DFT results

| formula | space group | functional | result |
|---|---|---|---|
| bismuthyl iodate | Pca2<sub>1</sub> | r²SCAN+rVV10 | one-dimensional rms displacement of Bi atoms at 298 K 0.085 angstrom; one-dimensional rms displacement of I atoms at 298 K 0.078 angstrom; one-dimensional rms displacement of O atoms at 298 K 0.111 angstrom |
| tungsten tetrabromide oxide | I4 | r²SCAN+rVV10 | one-dimensional rms displacement of W atoms at 298 K 0.103 angstrom; one-dimensional rms displacement of O atoms at 298 K 0.121 angstrom; one-dimensional rms displacement of Br atoms at 298 K 0.138 angstrom |
| SrPdWO<sub>6</sub> | P312 | r2SCAN | one-dimensional rms displacement of Sr atoms at 298 K 0.093 angstrom; one-dimensional rms displacement of Pd atoms at 298 K 0.069 angstrom; one-dimensional rms displacement of W atoms at 298 K 0.073 angstrom; one-dimensional rms displacement of O atoms at 298 K 0.094 angstrom |
| BaMnPtO<sub>6</sub> | P312 | r2SCAN | one-dimensional rms displacement of Ba atoms at 298 K 0.098 angstrom; one-dimensional rms displacement of Mn atoms at 298 K 0.076 angstrom; one-dimensional rms displacement of Pt atoms at 298 K 0.071 angstrom; one-dimensional rms displacement of O atoms at 298 K 0.097 angstrom |
| PSe | C2/m | r²SCAN+rVV10 | one-dimensional rms displacement of P atoms at 298 K 0.130 angstrom; one-dimensional rms displacement of Se atoms at 298 K 0.149 angstrom |
| MnIn<sub>2</sub>SeS<sub>3</sub> | P1 | r²SCAN+rVV10 | one-dimensional rms displacement of Mn atoms at 298 K 0.125 angstrom; one-dimensional rms displacement of In atoms at 298 K 0.120 angstrom; one-dimensional rms displacement of Se atoms at 298 K 0.118 angstrom; one-dimensional rms displacement of S atoms at 298 K 0.120 angstrom |
| Cu<sub>2</sub>FeInS<sub>4</sub> | I-42m | r2SCAN | one-dimensional rms displacement of Cu atoms at 298 K 0.123 angstrom; one-dimensional rms displacement of Fe atoms at 298 K 0.098 angstrom; one-dimensional rms displacement of In atoms at 298 K 0.105 angstrom; one-dimensional rms displacement of S atoms at 298 K 0.099 angstrom |
| AgGe2As3 | Cc | r2SCAN | one-dimensional rms displacement of Ag atoms at 298 K 0.134 angstrom; one-dimensional rms displacement of Ge atoms at 298 K 0.099 angstrom; one-dimensional rms displacement of As atoms at 298 K 0.102 angstrom |
| UCs₄Se₅ | I4, tetragonal | r²SCAN+rVV10 | one-dimensional rms displacement of Cs atoms at 298 K 0.172 angstrom; one-dimensional rms displacement of U atoms at 298 K 0.141 angstrom; one-dimensional rms displacement of Se atoms at 298 K 0.162 angstrom |
| SrBi<sub>2</sub>O<sub>3</sub>(TeO<sub>3</sub>) | R3 | r2SCAN | one-dimensional rms displacement of Sr atoms at 298 K 0.111 angstrom; one-dimensional rms displacement of Bi atoms at 298 K 0.101 angstrom; one-dimensional rms displacement of Te atoms at 298 K 0.107 angstrom; one-dimensional rms displacement of O atoms at 298 K 0.147 angstrom |
| SrBiMnFeO<sub>6</sub> | R3 | r²SCAN+U | one-dimensional rms displacement of Sr atoms at 298 K 0.077 angstrom; one-dimensional rms displacement of Bi atoms at 298 K 0.079 angstrom; one-dimensional rms displacement of Mn atoms at 298 K 0.055 angstrom; one-dimensional rms displacement of Fe atoms at 298 K 0.064 angstrom; one-dimensional rms displacement of O atoms at 298 K 0.082 angstrom |
| Cd<sub>3</sub>O<sub>2</sub>S | Cc | r2SCAN | one-dimensional rms displacement of Cd atoms at 298 K 0.127 angstrom; one-dimensional rms displacement of O atoms at 298 K 0.114 angstrom; one-dimensional rms displacement of S atoms at 298 K 0.129 angstrom |